Relaxed structures from a DFT study of the reaction OH* + AcOH → OAc* + H2O (surface group's replacement) on hydroxylated β-Ga2O3(010), with 5.8 terminal OH and 5.8 bridging OH per nm²

They can include metastable forms and reference structures, such as a clean host or a free molecule. Learned potentials proposed many of the starting structures, and made any amorphous part.

A slab (C2Ga48H36O90), relaxed in r2SCAN+rVV10 with the first 64 atoms held:
176
Lattice="11.595 0 0 -2.9132 11.8541 0 0 0 27.5" pbc="T T F"
H 0.086 2.013 6
H 5.876 2.017 6.003
H 3.481 5.823 6.08
H 9.279 5.826 6.08
H 0.776 6.104 6.14
H 6.575 6.106 6.142
H 3.143 9.469 6.338
H 8.938 9.467 6.337
O 2.661 6.245 6.365
O 8.458 6.245 6.366
O -0.102 5.953 6.536
O 5.697 5.956 6.537
O 2.764 10.25 6.752
O 8.56 10.249 6.751
O -0.211 1.915 6.909
O 5.583 1.913 6.912
H -0.789 7.461 7.334
H 5.008 7.463 7.335
H 4.661 0.448 7.402
H 10.461 0.448 7.402
H -1.98 11.414 7.382
H 3.818 11.414 7.382
H 4.384 3.201 7.571
H 10.173 3.206 7.567
Ga 0.117 4.928 8.009
Ga 5.914 4.929 8.009
Ga 2.827 6.977 7.999
Ga 8.624 6.977 8
O 1.466 0.061 8.066
O 7.263 0.061 8.067
O -1.32 7.886 8.054
O 4.477 7.888 8.054
O 1.3 11.826 8.139
O 7.098 11.827 8.137
O 1.547 3.789 8.156
O 7.344 3.789 8.156
O 4.306 3.982 8.152
O 10.102 3.982 8.155
O 1.374 8.075 8.207
O 7.172 8.075 8.207
Ga 1.709 9.922 8.244
Ga 7.506 9.922 8.243
Ga 1.116 1.959 8.26
Ga 6.912 1.959 8.261
Ga 2.921 4.041 9.534
Ga 8.717 4.042 9.535
Ga 4.236 1.048 9.645
Ga 10.034 1.049 9.644
O 2.686 2.036 9.598
O 8.483 2.036 9.598
O 0.06 5.902 9.586
O 5.857 5.903 9.587
O 2.857 5.961 9.554
O 8.654 5.961 9.555
Ga -0.029 7.827 9.558
Ga 5.768 7.827 9.558
O 0.17 9.835 9.603
O 5.967 9.835 9.604
Ga -1.381 10.825 9.586
Ga 4.416 10.825 9.586
O 2.834 9.941 9.747
O 8.632 9.941 9.747
O 0.026 1.931 9.768
O 5.823 1.93 9.769
O 4.151 3.983 11.047
O 9.95 3.976 11.046
O -1.291 7.881 11.036
O 1.543 3.849 11.133
O 7.338 3.85 11.128
Ga -0.036 4.838 11.07
Ga 5.763 4.845 11.075
Ga 2.903 7.001 11.074
Ga 8.693 7.01 11.068
O 4.509 7.877 11.054
O 1.334 8.013 11.139
O 7.126 8.014 11.144
O 4.276 0.045 11.188
O 10.069 0.047 11.185
Ga 1.33 1.868 11.217
Ga 7.124 1.871 11.217
Ga 1.554 9.99 11.214
Ga 7.342 9.988 11.211
O -1.399 11.813 11.157
O 4.391 11.815 11.157
Ga 2.982 4.044 12.558
Ga 8.779 4.046 12.555
O 0.056 5.903 12.571
O 5.847 5.901 12.581
O 2.823 5.964 12.597
O 8.615 5.958 12.58
Ga -0.119 7.817 12.557
Ga 5.664 7.82 12.602
O 0.094 9.797 12.649
O 5.887 9.802 12.642
Ga 4.349 1.065 12.729
Ga 10.144 1.07 12.723
O 0.167 1.923 12.735
O 5.959 1.934 12.734
O 2.772 2.06 12.656
O 8.568 2.066 12.654
O 8.502 9.945 12.745
Ga -1.478 10.809 12.71
Ga 4.321 10.813 12.713
O 2.713 9.929 12.753
O 4.279 3.993 14.002
O 10.091 4.008 13.996
O -1.414 7.843 13.997
Ga 0.077 4.907 14.098
Ga 5.859 4.896 14.102
Ga 2.836 6.97 14.138
Ga 8.596 6.952 14.124
O 4.433 7.827 14.093
O 4.269 0.025 14.249
O 10.057 0.043 14.244
Ga 1.393 1.894 14.25
Ga 7.196 1.91 14.246
O 1.619 3.902 14.171
O 7.42 3.912 14.162
O 1.26 7.942 14.176
O 7.054 7.947 14.173
Ga 1.44 9.948 14.232
Ga 7.232 9.968 14.224
O 4.337 11.849 14.25
O -1.431 11.831 14.256
Ga 3.184 3.976 15.505
Ga 8.997 3.99 15.502
Ga -0.326 7.852 15.521
O 5.818 9.743 15.534
O 5.805 1.979 15.637
O 2.764 2.149 15.633
O 8.569 2.166 15.631
O 5.819 5.912 15.647
O 8.629 5.864 15.647
O 0.085 5.962 15.633
Ga 5.621 7.854 15.646
O 0.037 9.694 15.583
O 0.014 1.957 15.652
O 2.812 5.857 15.657
O 8.544 9.927 15.735
Ga 4.203 1.026 15.806
Ga 9.994 1.02 15.815
O 2.729 9.91 15.781
Ga -1.395 10.818 15.808
Ga 4.39 10.833 15.797
H -0.064 2.754 16.21
H 5.75 2.753 16.225
H -0.393 5.469 16.343
H 9.141 6.395 16.335
H 5.384 5.4 16.369
H 3.316 6.351 16.351
H 8.001 10.337 16.45
H 2.192 10.384 16.47
H 3.512 8.435 16.743
O 4.461 4.035 16.906
O 10.321 4.047 16.863
O 4.165 7.741 16.944
O -1.488 7.579 16.953
H 9.476 8.306 17.023
O 6.983 7.89 17.196
O 1.524 11.849 17.274
O 7.293 11.851 17.292
O -1.228 11.557 17.44
O 4.556 11.578 17.425
H 6.639 0.111 17.728
H 0.897 0.203 17.683
H 0.648 11.689 17.669
H 6.406 11.712 17.674
H 4.14 3.862 17.794
H 10.019 3.969 17.771
H 4.863 8.064 18.123
C 6.754 8.236 18.375
O 5.572 8.301 18.886
H 8.213 9.629 18.968
H 8.728 7.953 19.122
C 7.885 8.628 19.266
H 7.572 8.657 20.306

A slab (C2Ga48H36O90), relaxed in r2SCAN+rVV10 with the first 64 atoms held:
176
Lattice="11.595 0 0 -2.9132 11.8541 0 0 0 27.5" pbc="T T F"
H 0.086 2.013 6
H 5.876 2.017 6.003
H 3.481 5.823 6.08
H 9.279 5.826 6.08
H 0.776 6.104 6.14
H 6.575 6.106 6.142
H 3.143 9.469 6.338
H 8.938 9.467 6.337
O 2.661 6.245 6.365
O 8.458 6.245 6.366
O -0.102 5.953 6.536
O 5.697 5.956 6.537
O 2.764 10.25 6.752
O 8.56 10.249 6.751
O -0.211 1.915 6.909
O 5.583 1.913 6.912
H -0.789 7.461 7.334
H 5.008 7.463 7.335
H 4.661 0.448 7.402
H 10.461 0.448 7.402
H -1.98 11.414 7.382
H 3.818 11.414 7.382
H 4.384 3.201 7.571
H 10.173 3.206 7.567
Ga 0.117 4.928 8.009
Ga 5.914 4.929 8.009
Ga 2.827 6.977 7.999
Ga 8.624 6.977 8
O 1.466 0.061 8.066
O 7.263 0.061 8.067
O -1.32 7.886 8.054
O 4.477 7.888 8.054
O 1.3 11.826 8.139
O 7.098 11.827 8.137
O 1.547 3.789 8.156
O 7.344 3.789 8.156
O 4.306 3.982 8.152
O 10.102 3.982 8.155
O 1.374 8.075 8.207
O 7.172 8.075 8.207
Ga 1.709 9.922 8.244
Ga 7.506 9.922 8.243
Ga 1.116 1.959 8.26
Ga 6.912 1.959 8.261
Ga 2.921 4.041 9.534
Ga 8.717 4.042 9.535
Ga 4.236 1.048 9.645
Ga 10.034 1.049 9.644
O 2.686 2.036 9.598
O 8.483 2.036 9.598
O 0.06 5.902 9.586
O 5.857 5.903 9.587
O 2.857 5.961 9.554
O 8.654 5.961 9.555
Ga -0.029 7.827 9.558
Ga 5.768 7.827 9.558
O 0.17 9.835 9.603
O 5.967 9.835 9.604
Ga -1.381 10.825 9.586
Ga 4.416 10.825 9.586
O 2.834 9.941 9.747
O 8.632 9.941 9.747
O 0.026 1.931 9.768
O 5.823 1.93 9.769
O 4.15 3.977 11.048
O 9.947 3.98 11.048
O -1.289 7.878 11.04
O 1.543 3.845 11.131
O 7.34 3.854 11.13
Ga -0.034 4.835 11.067
Ga 5.761 4.841 11.073
Ga 2.904 7.001 11.073
Ga 8.692 7.009 11.07
O 4.509 7.879 11.052
O 1.335 8.012 11.14
O 7.123 8.013 11.139
O 4.28 0.045 11.188
O 10.065 0.054 11.191
Ga 1.33 1.864 11.217
Ga 7.127 1.873 11.219
Ga 1.551 9.99 11.214
Ga 7.34 9.993 11.203
O -1.396 11.81 11.159
O 4.389 11.817 11.156
Ga 2.982 4.039 12.559
Ga 8.775 4.056 12.558
O 0.067 5.895 12.568
O 5.841 5.896 12.579
O 2.829 5.96 12.594
O 8.616 5.972 12.593
Ga -0.113 7.809 12.558
Ga 5.669 7.816 12.593
O 0.095 9.793 12.648
O 5.883 9.806 12.636
Ga 4.355 1.069 12.725
Ga 10.141 1.073 12.737
O 0.169 1.918 12.735
O 5.962 1.943 12.736
O 2.772 2.053 12.659
O 8.567 2.072 12.657
O 8.496 9.944 12.726
Ga -1.48 10.801 12.712
Ga 4.317 10.817 12.711
O 2.713 9.93 12.752
O 4.283 3.995 14.008
O 10.078 4.015 13.997
O -1.372 7.819 14.018
Ga 0.075 4.889 14.09
Ga 5.859 4.908 14.11
Ga 2.841 6.961 14.135
Ga 8.613 6.988 14.129
O 4.431 7.826 14.085
O 4.27 0.029 14.242
O 7.25 -0.001 14.246
Ga 1.393 1.88 14.249
O 1.627 3.897 14.161
O 7.419 3.925 14.179
O 1.279 7.943 14.18
O 7.039 7.933 14.155
Ga 1.448 9.956 14.231
Ga 7.214 9.985 14.202
O 10.068 0.05 14.267
Ga 7.198 1.915 14.252
O -1.453 11.808 14.274
Ga 3.177 3.968 15.502
Ga 8.997 3.99 15.511
Ga -0.261 7.85 15.529
O 5.814 9.753 15.518
O 0.011 1.984 15.622
O 2.756 2.14 15.635
O 8.568 2.163 15.621
O 0.086 5.938 15.617
Ga 5.619 7.865 15.62
O 0.065 9.708 15.579
O 8.609 9.76 15.553
O 5.803 1.962 15.652
O 2.816 5.855 15.658
O 5.829 5.922 15.664
O 8.646 5.896 15.659
Ga 4.194 1.016 15.803
Ga 10.007 1.025 15.847
O 2.742 9.917 15.786
Ga -1.425 10.763 15.805
Ga 4.397 10.85 15.801
H 5.736 2.745 16.227
H -0.026 2.758 16.211
H 8.226 9.336 16.338
H 5.377 5.413 16.377
H -0.369 5.477 16.357
H 3.321 6.339 16.355
H 9.086 6.379 16.394
H 2.193 10.373 16.475
H 3.55 8.446 16.784
O 4.449 4.033 16.906
O 10.283 4.059 16.888
O 4.199 7.741 16.957
O -1.251 7.615 17.073
O 7.041 8.013 17.15
O 1.459 11.845 17.281
O 10.237 0.203 17.425
O 4.565 11.577 17.437
O -1.375 11.388 17.488
H -1.323 8.415 17.601
H 6.661 0.145 17.726
H 0.58 11.676 17.665
H -2.228 11.792 17.715
H 4.12 3.83 17.786
H 9.992 3.815 17.77
H 6.442 11.837 17.77
H 4.909 7.997 18.097
C 6.802 8.286 18.352
O 5.633 8.219 18.876
H 8.314 9.668 18.858
H 8.722 7.984 19.193
C 7.919 8.721 19.239
H 7.579 8.855 20.261

A slab (C2Ga48H36O90), relaxed in r2SCAN+rVV10 with the first 64 atoms held:
176
Lattice="11.595 0 0 -2.9132 11.8541 0 0 0 27.5" pbc="T T F"
H 0.086 2.013 6
H 5.876 2.017 6.003
H 3.481 5.823 6.08
H 9.279 5.826 6.08
H 0.776 6.104 6.14
H 6.575 6.106 6.142
H 3.143 9.469 6.338
H 8.938 9.467 6.337
O 2.661 6.245 6.365
O 8.458 6.245 6.366
O -0.102 5.953 6.536
O 5.697 5.956 6.537
O 2.764 10.25 6.752
O 8.56 10.249 6.751
O -0.211 1.915 6.909
O 5.583 1.913 6.912
H -0.789 7.461 7.334
H 5.008 7.463 7.335
H 4.661 0.448 7.402
H 10.461 0.448 7.402
H -1.98 11.414 7.382
H 3.818 11.414 7.382
H 4.384 3.201 7.571
H 10.173 3.206 7.567
Ga 0.117 4.928 8.009
Ga 5.914 4.929 8.009
Ga 2.827 6.977 7.999
Ga 8.624 6.977 8
O 1.466 0.061 8.066
O 7.263 0.061 8.067
O -1.32 7.886 8.054
O 4.477 7.888 8.054
O 1.3 11.826 8.139
O 7.098 11.827 8.137
O 1.547 3.789 8.156
O 7.344 3.789 8.156
O 4.306 3.982 8.152
O 10.102 3.982 8.155
O 1.374 8.075 8.207
O 7.172 8.075 8.207
Ga 1.709 9.922 8.244
Ga 7.506 9.922 8.243
Ga 1.116 1.959 8.26
Ga 6.912 1.959 8.261
Ga 2.921 4.041 9.534
Ga 8.717 4.042 9.535
Ga 4.236 1.048 9.645
Ga 10.034 1.049 9.644
O 2.686 2.036 9.598
O 8.483 2.036 9.598
O 0.06 5.902 9.586
O 5.857 5.903 9.587
O 2.857 5.961 9.554
O 8.654 5.961 9.555
Ga -0.029 7.827 9.558
Ga 5.768 7.827 9.558
O 0.17 9.835 9.603
O 5.967 9.835 9.604
Ga -1.381 10.825 9.586
Ga 4.416 10.825 9.586
O 2.834 9.941 9.747
O 8.632 9.941 9.747
O 0.026 1.931 9.768
O 5.823 1.93 9.769
O 9.945 3.981 11.049
O -1.292 7.881 11.041
O 4.508 7.879 11.041
O 1.544 3.849 11.137
O 7.336 3.854 11.132
O 4.145 3.982 11.066
Ga -0.033 4.836 11.069
Ga 5.756 4.844 11.077
Ga 2.9 7 11.072
Ga 8.695 7.007 11.067
O 1.329 8.006 11.136
O 7.127 8.014 11.138
O 4.278 0.043 11.184
O 10.072 0.054 11.191
Ga 1.332 1.874 11.218
Ga 7.126 1.872 11.215
Ga 1.549 9.985 11.209
Ga 7.345 9.997 11.211
O -1.399 11.816 11.155
O 4.391 11.815 11.156
Ga 2.987 4.045 12.601
Ga 8.769 4.055 12.558
O 0.039 5.891 12.578
O 5.83 5.893 12.59
O 2.816 5.966 12.593
O 8.603 5.97 12.588
Ga -0.123 7.807 12.564
Ga 5.679 7.819 12.565
O 0.097 9.79 12.642
O 5.896 9.811 12.642
Ga 4.356 1.065 12.72
Ga 10.152 1.074 12.733
O 0.176 1.927 12.744
O 5.964 1.937 12.735
O 2.779 2.056 12.653
O 8.569 2.065 12.651
O 2.713 9.916 12.735
O 8.506 9.946 12.741
Ga -1.47 10.804 12.703
Ga 4.317 10.802 12.704
O 10.054 4.011 14.007
O -1.408 7.857 14.024
O 4.396 7.873 14.019
O 4.223 4.023 14.095
Ga 0.062 4.862 14.091
Ga 5.821 4.872 14.11
Ga 2.82 6.968 14.13
Ga 8.594 6.981 14.122
O 7.043 7.968 14.149
O 4.293 0.008 14.226
Ga 1.433 1.879 14.243
Ga 7.224 1.887 14.233
O 1.627 3.908 14.174
O 7.403 3.915 14.182
O 1.246 7.933 14.164
Ga 1.452 9.94 14.221
Ga 7.248 9.987 14.226
O 4.361 11.822 14.249
O 10.086 0.062 14.269
O -1.42 11.811 14.254
Ga 8.956 4.006 15.511
Ga -0.283 7.839 15.527
Ga 5.526 7.877 15.518
O 0.044 2.021 15.627
O 5.835 1.957 15.626
O 2.809 2.116 15.594
O 8.576 2.155 15.606
Ga 3.059 4 15.639
O 0.077 5.925 15.611
O 5.922 5.972 15.606
O 0.06 9.692 15.589
O 5.86 9.722 15.584
O 8.633 5.933 15.661
O 2.911 5.96 15.683
O 2.761 9.881 15.727
O 8.549 9.885 15.734
Ga 4.228 0.996 15.78
Ga 10.036 1.076 15.833
Ga -1.393 10.792 15.802
Ga 4.404 10.813 15.804
H 5.8 2.787 16.122
H -0.408 5.443 16.322
H 9.178 6.41 16.341
H 0.292 2.589 16.374
H 5.537 5.538 16.386
H 3.435 6.492 16.351
H 2.226 10.256 16.46
H 8.017 10.298 16.453
O 4.465 4.088 17.007
O 10.109 4.089 16.975
O 4.525 7.54 17.046
O -1.28 7.523 17.066
O 1.631 4.026 17.198
O 4.445 0.046 17.3
O 10.265 0.037 17.293
O -1.248 11.52 17.442
O 4.558 11.532 17.444
H -1.643 8.317 17.471
H 4.183 8.314 17.501
H 4.462 3.315 17.585
H 0.821 0.033 17.735
H 6.642 0.085 17.726
H 0.651 11.729 17.679
H 6.478 11.733 17.692
H 9.665 4.342 17.789
H 3.604 4.947 17.991
C 1.733 4.722 18.224
O 2.853 5.264 18.61
H -0.017 5.814 18.632
C 0.566 5.013 19.099
H -0.068 4.132 19.164
H 0.895 5.342 20.081

A slab (C2Ga48H36O90), relaxed in r2SCAN+rVV10 with the first 64 atoms held:
176
Lattice="11.595 0 0 -2.9132 11.8541 0 0 0 27.5" pbc="T T F"
H 0.086 2.013 6
H 5.876 2.017 6.003
H 3.481 5.823 6.08
H 9.279 5.826 6.08
H 0.776 6.104 6.14
H 6.575 6.106 6.142
H 3.143 9.469 6.338
H 8.938 9.467 6.337
O 2.661 6.245 6.366
O 8.458 6.245 6.366
O -0.102 5.953 6.536
O 5.697 5.956 6.538
O 2.764 10.25 6.752
O 8.56 10.249 6.75
O -0.211 1.915 6.909
O 5.583 1.913 6.912
H -0.789 7.461 7.334
H 5.008 7.463 7.335
H 4.661 0.448 7.402
H 10.461 0.448 7.402
H -1.98 11.414 7.382
H 3.818 11.414 7.382
H 4.384 3.201 7.571
H 10.173 3.206 7.567
Ga 0.117 4.928 8.009
Ga 5.914 4.929 8.009
Ga 2.827 6.977 7.999
Ga 8.624 6.977 8
O 1.466 0.061 8.066
O 7.262 0.062 8.067
O -1.32 7.886 8.054
O 4.476 7.888 8.054
O 1.3 11.826 8.138
O 7.098 11.827 8.137
O 1.547 3.789 8.156
O 7.344 3.789 8.156
O 4.306 3.982 8.152
O 10.102 3.982 8.155
O 1.374 8.075 8.206
O 7.172 8.075 8.206
Ga 1.709 9.922 8.244
Ga 7.506 9.922 8.244
Ga 1.116 1.959 8.26
Ga 6.912 1.959 8.261
Ga 2.921 4.041 9.534
Ga 8.717 4.042 9.535
Ga 4.236 1.048 9.644
Ga 10.034 1.049 9.644
O 2.686 2.036 9.598
O 8.483 2.036 9.598
O 0.06 5.902 9.586
O 5.857 5.903 9.587
O 2.857 5.961 9.554
O 8.654 5.961 9.554
Ga -0.03 7.827 9.558
Ga 5.768 7.827 9.558
O 0.17 9.834 9.603
O 5.967 9.835 9.604
Ga -1.381 10.825 9.586
Ga 4.416 10.825 9.586
O 2.834 9.941 9.747
O 8.632 9.941 9.747
O 0.026 1.931 9.768
O 5.823 1.93 9.769
O 4.151 3.983 11.047
O 9.95 3.976 11.046
O -1.291 7.881 11.037
O 1.543 3.849 11.133
O 7.339 3.85 11.128
Ga -0.035 4.838 11.069
Ga 5.763 4.844 11.074
Ga 2.903 7.002 11.074
Ga 8.693 7.009 11.068
O 4.509 7.878 11.054
O 1.334 8.013 11.14
O 7.126 8.014 11.144
O 4.277 0.045 11.188
O 10.07 0.047 11.185
Ga 1.33 1.868 11.218
Ga 7.124 1.87 11.217
Ga 1.554 9.99 11.214
Ga 7.343 9.988 11.212
O -1.399 11.813 11.157
O 4.391 11.814 11.157
Ga 2.982 4.043 12.558
Ga 8.779 4.045 12.555
O 0.056 5.903 12.571
O 5.847 5.901 12.58
O 2.823 5.964 12.597
O 8.615 5.958 12.58
Ga -0.119 7.817 12.557
Ga 5.663 7.821 12.602
O 0.094 9.797 12.649
O 5.887 9.802 12.642
Ga 4.349 1.064 12.729
Ga 10.144 1.07 12.724
O 0.167 1.923 12.735
O 5.959 1.933 12.734
O 2.772 2.059 12.656
O 8.568 2.066 12.654
O 8.502 9.945 12.745
Ga -1.478 10.809 12.71
Ga 4.321 10.814 12.713
O 2.713 9.929 12.754
O 4.279 3.993 14.003
O 10.091 4.007 13.997
O -1.414 7.843 13.997
Ga 0.078 4.906 14.097
Ga 5.859 4.897 14.101
Ga 2.836 6.97 14.138
Ga 8.596 6.952 14.124
O 4.433 7.828 14.092
O 4.269 0.025 14.25
O 10.057 0.043 14.245
Ga 7.196 1.91 14.247
O 1.619 3.902 14.17
O 7.42 3.911 14.162
O 1.261 7.942 14.176
O 7.054 7.946 14.173
Ga 1.441 9.948 14.233
Ga 7.232 9.968 14.225
Ga 1.393 1.894 14.25
O -1.431 11.831 14.257
O 4.338 11.849 14.25
Ga 3.184 3.976 15.506
Ga 8.998 3.99 15.503
Ga -0.326 7.852 15.521
O 5.818 9.743 15.535
O 5.805 1.978 15.638
O 2.764 2.149 15.633
O 8.569 2.166 15.631
O 5.82 5.912 15.646
O 8.63 5.864 15.647
O 0.085 5.961 15.632
Ga 5.621 7.854 15.646
O 0.037 9.694 15.583
O 0.014 1.959 15.651
O 2.811 5.856 15.656
O 8.545 9.925 15.734
Ga 4.203 1.025 15.807
Ga 9.995 1.02 15.815
O 2.729 9.91 15.781
Ga -1.396 10.817 15.808
Ga 4.39 10.833 15.797
H -0.065 2.755 16.209
H 5.75 2.752 16.226
H -0.391 5.469 16.344
H 3.316 6.352 16.349
H 9.142 6.394 16.335
H 5.384 5.399 16.366
H 8.002 10.331 16.451
H 2.192 10.384 16.471
H 3.514 8.435 16.75
O 4.464 4.036 16.905
O 10.321 4.047 16.863
O 4.165 7.736 16.943
O -1.484 7.577 16.955
H 9.482 8.306 17.03
O 6.983 7.887 17.195
O 10.208 -0.001 17.293
O 1.522 11.848 17.274
O -1.231 11.556 17.441
O 4.557 11.577 17.426
H 6.641 0.113 17.728
H 0.89 0.195 17.686
H 0.646 11.688 17.67
H 6.409 11.714 17.676
H 4.144 3.879 17.797
H 10.02 3.961 17.771
H 4.865 8.026 18.132
C 6.755 8.196 18.384
O 5.573 8.238 18.9
H 8.224 9.569 19.004
H 8.725 7.887 19.131
C 7.886 8.565 19.284
H 7.572 8.578 20.324

A slab (C2Ga48H34O89), relaxed in r2SCAN+rVV10 with the first 64 atoms held:
173
Lattice="11.595 0 0 -2.9132 11.8541 0 0 0 27.5" pbc="T T F"
H 0.086 2.013 6
H 5.876 2.017 6.003
H 3.481 5.823 6.08
H 9.279 5.826 6.08
H 0.776 6.104 6.14
H 6.575 6.106 6.142
H 3.143 9.469 6.338
H 8.938 9.467 6.337
O 2.661 6.245 6.365
O 8.458 6.245 6.366
O -0.102 5.953 6.536
O 5.697 5.956 6.537
O 2.764 10.25 6.752
O 8.56 10.249 6.751
O -0.211 1.915 6.909
O 5.583 1.913 6.912
H -0.789 7.461 7.334
H 5.008 7.463 7.335
H 4.661 0.448 7.402
H 10.461 0.448 7.402
H -1.98 11.414 7.382
H 3.818 11.414 7.382
H 4.384 3.201 7.571
H 10.173 3.206 7.567
Ga 0.117 4.928 8.009
Ga 5.914 4.929 8.009
Ga 2.827 6.977 7.999
Ga 8.624 6.977 8
O 1.466 0.061 8.066
O 7.263 0.061 8.067
O -1.32 7.886 8.054
O 4.477 7.888 8.054
O 1.3 11.826 8.139
O 7.098 11.827 8.137
O 1.547 3.789 8.156
O 7.344 3.789 8.156
O 4.306 3.982 8.152
O 10.102 3.982 8.155
O 1.374 8.075 8.207
O 7.172 8.075 8.207
Ga 1.709 9.922 8.244
Ga 7.506 9.922 8.243
Ga 1.116 1.959 8.26
Ga 6.912 1.959 8.261
Ga 2.921 4.041 9.534
Ga 8.717 4.042 9.535
Ga 4.236 1.048 9.645
Ga 10.034 1.049 9.644
O 2.686 2.036 9.598
O 8.483 2.036 9.598
O 0.06 5.902 9.586
O 5.857 5.903 9.587
O 2.857 5.961 9.554
O 8.654 5.961 9.555
Ga -0.029 7.827 9.558
Ga 5.768 7.827 9.558
O 0.17 9.835 9.603
O 5.967 9.835 9.604
Ga -1.381 10.825 9.586
Ga 4.416 10.825 9.586
O 2.834 9.941 9.747
O 8.632 9.941 9.747
O 0.026 1.931 9.768
O 5.823 1.93 9.769
O 9.948 3.974 11.046
O -1.289 7.881 11.04
O 1.545 3.853 11.138
O 7.337 3.851 11.127
O 4.148 3.988 11.054
Ga -0.036 4.836 11.069
Ga 5.762 4.848 11.079
Ga 2.9 6.996 11.078
Ga 8.697 7.008 11.068
O 4.509 7.873 11.055
O 1.331 8.009 11.135
O 7.127 8.01 11.143
O 4.278 0.045 11.186
O 10.072 0.048 11.186
Ga 1.33 1.872 11.22
Ga 7.125 1.872 11.214
Ga 1.55 9.988 11.208
Ga 7.345 9.989 11.211
O -1.401 11.816 11.156
O 4.391 11.817 11.152
O 8.57 2.06 12.647
Ga 8.777 4.047 12.557
Ga 2.984 4.05 12.573
O 0.054 5.895 12.572
O 5.844 5.893 12.593
O 2.832 5.976 12.614
O 8.617 5.96 12.581
Ga -0.117 7.811 12.564
Ga 5.67 7.812 12.591
O 0.09 9.804 12.643
O 5.893 9.795 12.639
Ga 4.345 1.066 12.724
Ga 10.153 1.074 12.722
O 0.175 1.927 12.743
O 5.956 1.938 12.739
O 2.77 2.06 12.654
O 2.711 9.921 12.738
O 8.503 9.946 12.745
Ga -1.48 10.815 12.711
Ga 4.321 10.801 12.697
O 4.273 3.972 14.019
O 10.084 4.008 14.002
O -1.412 7.848 14.007
O 7.43 3.905 14.147
Ga 0.078 4.895 14.098
Ga 5.856 4.865 14.11
Ga 8.61 6.947 14.128
Ga 2.834 7.018 14.139
O 1.24 7.948 14.15
O 4.444 7.851 14.098
O 4.273 0.03 14.243
O 10.073 0.052 14.245
Ga 7.208 1.895 14.223
O 1.627 3.9 14.19
O 7.068 7.946 14.17
Ga 1.424 9.953 14.213
Ga 7.237 9.984 14.224
O 4.36 11.826 14.23
Ga 1.419 1.891 14.261
O -1.432 11.825 14.265
Ga 3.179 3.996 15.538
Ga 8.982 3.994 15.506
Ga -0.324 7.853 15.534
O 5.832 9.741 15.548
O 2.818 2.146 15.625
O 8.567 2.159 15.621
O 2.8 5.911 15.638
O 5.801 5.891 15.638
O 0.079 5.959 15.619
Ga 5.668 7.842 15.586
O 0.035 9.694 15.589
O 0.035 1.956 15.66
O 5.884 1.971 15.729
O 8.613 5.878 15.662
O 2.73 9.852 15.698
O 8.536 9.899 15.732
Ga 4.249 1.019 15.808
Ga 10.006 1.032 15.813
Ga -1.409 10.807 15.817
Ga 4.362 10.779 15.768
H -0.03 2.741 16.234
H 5.306 5.393 16.343
H -0.391 5.471 16.337
H 6.452 1.62 16.444
H 3.213 6.323 16.416
H 9.13 6.396 16.354
H 2.193 10.179 16.449
H 7.992 10.244 16.474
O 10.303 4.037 16.861
O -1.425 7.519 16.994
O 4.199 4.312 17.06
O 4.385 7.745 17.173
O 4.426 0.023 17.308
O 10.173 0.023 17.299
H -1.908 8.277 17.337
O 4.359 11.783 17.284
O -1.238 11.538 17.45
H 4.574 3.521 17.455
O 6.545 7.813 17.485
H 0.871 0.139 17.727
H 0.623 11.734 17.681
H 3.493 11.712 17.717
H 6.385 11.741 17.693
H 10 4.045 17.773
C 5.388 7.749 17.977
C 5.15 7.669 19.445
H 4.662 6.718 19.666
H 4.463 8.461 19.744
H 6.082 7.747 19.996
